Computed values

r²SCAN+U predicts that Fe9O10 (P-1, #2) has a u_rms(Fe) along a at 298 K of 0.076 Å, a b-axis RMS displacement of Fe at 298 K of 0.073 Å, an rms displacement of Fe along c at 298 K of 0.073 Å, a u_rms(O) along a at 298 K of 0.078 Å, a b-axis RMS displacement of O at 298 K of 0.076 Å and an rms displacement of O along c at 298 K of 0.077 Å. r²SCAN+rVV10 gives CO2 (P4_2/mnm, #136) an rms displacement of C along c at 298 K of 0.185 Å, a √⟨u_⊥c²⟩ of C at 298 K of 0.201 Å, an rms displacement of O along c at 298 K of 0.218 Å and a √⟨u_⊥c²⟩ of O at 298 K of 0.224 Å. r²SCAN+U predicts that Mo4UNa4O16 (I4_1/a, #88) has an rms displacement of O along c at 298 K of 0.115 Å and a √⟨u_⊥c²⟩ of O at 298 K of 0.118 Å. r²SCAN+U gives VMnAgO4 (Pnma, #62) a u_rms(V) along a at 298 K of 0.075 Å, a b-axis RMS displacement of V at 298 K of 0.084 Å, an rms displacement of V along c at 298 K of 0.075 Å, a u_rms(O) along a at 298 K of 0.108 Å, a b-axis RMS displacement of O at 298 K of 0.106 Å and an rms displacement of O along c at 298 K of 0.101 Å. r²SCAN+rVV10 predicts that ZnS2O6F2 (P-3, #147) has an rms displacement of F along c at 298 K of 0.126 Å and a √⟨u_⊥c²⟩ of F at 298 K of 0.167 Å. DFT (r2SCAN) predicts that westerveldite (FeAs) has a u_rms(Fe) along a at 298 K of 0.060 Å, a b-axis RMS displacement of Fe at 298 K of 0.072 Å, an rms displacement of Fe along c at 298 K of 0.068 Å, a u_rms(As) along a at 298 K of 0.065 Å, a b-axis RMS displacement of As at 298 K of 0.064 Å and an rms displacement of As along c at 298 K of 0.063 Å. DFT (r2SCAN) predicts that Ni4Sc3Si4 (Immm, #71) has a u_rms(Si) along a at 298 K of 0.065 Å, a b-axis RMS displacement of Si at 298 K of 0.069 Å and an rms displacement of Si along c at 298 K of 0.067 Å. DFT (r2SCAN) gives CaZn2Si2O7·H2O (Aea2) a u_rms(Ca) along a at 298 K of 0.099 Å, a b-axis RMS displacement of Ca at 298 K of 0.084 Å, an rms displacement of Ca along c at 298 K of 0.086 Å, a u_rms(Zn) along a at 298 K of 0.082 Å, a b-axis RMS displacement of Zn at 298 K of 0.082 Å and an rms displacement of Zn along c at 298 K of 0.091 Å.